Sc3RuGa2AlZn2 in Amm2 by LDA (remark: doubtful: it includes the strain energy of another functional's geometry) => energy of mixing from Sc3RuGa2Al3 and Sc3RuGa2Zn3 in the P-62m structure 0.755 meV/atom